formula, symmetry, case, functional, result
ZrCoSi2, Cmcm, -, DFT (PBE), bulk modulus 162 GPa
K4MgZnSn2, C2/m, -, HSE06 under pressure (with r²SCAN's cells and pressures), HSE06 gap's slope with the logarithm of the volume 0.12 eV; least direct HSE06 gap's slope with the logarithm of the volume -0.10 eV
tetragonal CeC2, I4/mmm, (110) surface, DFT (PBE), surface energy 0.69 J/m²
CaV3O7, Pnma, -, r²SCAN+U, net magnetic moment 0.00 μB per atom